Computed values

At the RPBE//rev-vdW-DF2 level, *MoF4 → *MoF3 + *F on Mo5Si3(110) (Si-terminated) (remark: the saddle is mainly another motion than the bond's breaking; further bonds break past the saddle) shows an Ea from the adsorbed reactant of 0.20 eV.

At the RPBE//rev-vdW-DF2 level, TiCl(ads) → Ti(ads) + Cl(ads) on mixed N/Ti-terminated TiN(100) shows an Ea from the adsorbed reactant of 1.15 eV.

According to optB88-vdW//rev-vdW-DF2, the surface reaction AlH(CH3)2(a) → AlH(CH3)(a) + CH3(a) on Al-terminated θ-CuAl2(001) with a pre-existing CH3 adlayer of density 6.8 nm⁻² (cell cross-section 1.46 nm^2) (remark: the same calculation in rev-vdW-DF2 missed its lab check on clean surfaces' barriers; the surface itself rearranges; the layer rearranges into a higher form than its reference, and a lower one may exist; the saddle has no imaginary mode on a rigid slab) has an Ea from the adsorbed reactant of 0.61 eV and an activation energy of the reverse reaction from the separately adsorbed products of 0.39 eV.

According to optB88-vdW//rev-vdW-DF2, the reaction MoH2Cp2* → MoH2(Cp)* + (Cp)* on Mo(110) precovered with 4.6 NH per nm² (cell cross-section 1.75 nm^2) (remark: the same calculation in rev-vdW-DF2 missed its lab check on clean surfaces' barriers) has an Ea from the adsorbed reactant of 0.22 eV and an ETS relative to the gas-phase reactant of -3.47 eV.

At the r²SCAN+rVV10//rev-vdW-DF2 level, PF3(a) → PF2(a) + F(a) on RhAl(110)-Al/Rh (remark: the same calculation in rev-vdW-DF2 missed its lab check) shows an Ea from the adsorbed reactant of 1.13 eV and an ETS relative to the gas-phase reactant of -1.01 eV.

At the r²SCAN+rVV10//rev-vdW-DF2 level, the formation of adsorbed 1,5-cyclooctadiene and O* from cyclo[CH(O)CH2CH2CHCHCH2CH2CH]* on Ir(111) (cod: 1,5-cyclooctadiene) (remark: the same calculation in rev-vdW-DF2 missed its lab check) shows an Ea from the adsorbed reactant of 1.07 eV.

According to RPBE//rev-vdW-DF2, bond cleavage in Mo(NH)F* yielding Mo(NH)* and F* on the Mo/N-terminated (001) facet of β-phase Mo2N has an Ea from the adsorbed reactant of 1.32 eV.

According to rev-vdW-DF2, the reaction Rh(cod)(Cp)* → Rh(cod)* + (Cp)* on Rh(111) precovered with 10.2 H per nm² (1.57 nm² cell, cod: 1,5-cyclooctadiene) (remark: this method missed its lab check on clean surfaces' barriers; the saddle is mainly another motion than the bond's breaking) has an Ea from the adsorbed reactant of 0.74 eV.

At the RPBE//rev-vdW-DF2 level, the reaction Al(CH3CH(CH2)CH3)3Cl* → Al(CH3CH(CH2)CH3)3* + Cl* on Al/Co-terminated CoAl(110) (remark: the program warned about an electronic state; the barrier may be too low, as DFT didn't follow the whole path) shows an Ea from the adsorbed reactant of 0.01 eV.

At the rev-vdW-DF2 level, the reaction OCHNCH(O)CO* → OCHNCHCO* + O* on Cu(111) (remark: this method missed its lab check) shows an Ea from the adsorbed reactant of 0.85 eV.

According to RPBE//rev-vdW-DF2, *RuH(PF3)3 → *RuH(PF3)2 + *PF3 on the Al-terminated (100) facet of RuAl (remark: only an estimate, as no saddle converged) has an Ea from the adsorbed reactant of 0.68 eV.

At the rev-vdW-DF2 level, C2H5* → C2H4* + H* on the Ni/Si-terminated NiSi(010) surface (lattice parameters b < a < c) (remark: this method missed its lab check) shows an Ea from the adsorbed reactant of 1.30 eV.

At the rev-vdW-DF2 level, *SiCl2N(CH3)2 → *SiClN(CH3)2 + *Cl on Mo3Si(110) (Si-terminated) (remark: this method missed its lab check) shows an Ea from the adsorbed reactant of 0.40 eV.

According to RPBE//rev-vdW-DF2, the dissociation of adsorbed cyclo[CH(SiCl2)CHCHCHCH] into adsorbed Cp and SiCl2 on Si-terminated RhSi(011) (MnP structure, axes b < a < c) has an Ea from the adsorbed reactant of 0.81 eV.

According to r²SCAN+rVV10//rev-vdW-DF2, the reaction TaH2(Cp)* → TaH2* + (Cp)* on Si-terminated TaSi2(10-12) (remark: the same calculation in rev-vdW-DF2 missed its lab check; the surface itself rearranges; the path may rise further; the barrier may be far too high, as the path may not begin at the reactant's lowest pose; only an estimate, as no saddle converged) has an Ea from the adsorbed reactant of 2.86 eV.

At the RPBE//rev-vdW-DF2 level, scission of surface-bound SiF(CH3)2 into surface-bound SiFCH3 and CH3 on Ru(0001) shows an Ea from the adsorbed reactant of 0.25 eV.